| Compound | Space group | Method | Remark | Alloy formation enthalpy from the C2 parent compounds CdHg₂ZnS₄ and CdMg₂ZnS₄ [meV atom⁻¹] |
|---|---|---|---|---|
| CdHgMgS₄Zn | C2, no. 5 | AM05 | doubtful: it includes the strain energy of another functional's geometry | -0.974 |
| Cd₂HgMg₃S₈Zn₂ | C2, no. 5 | hybrid DFT (HSE06) | doubtful: it includes the strain energy of another functional's geometry | -0.164 |
| Cd₂Hg₃MgS₈Zn₂ | C2, no. 5 | AM05 | doubtful: it includes the strain energy of another functional's geometry | -1.960 |